{"compound": "Zr2RuNiBi2", "space_group": "I-42d, No. 122", "method": "SevenNet-0 (machine-learned potential)", "atomic volume [Å³/atom]": 21.7}
{"compound": "Co7Pd2", "space_group": "P-62m, No. 189", "method": "DFT-LDA", "magnetic moment per atom [μB/atom]": 1.33}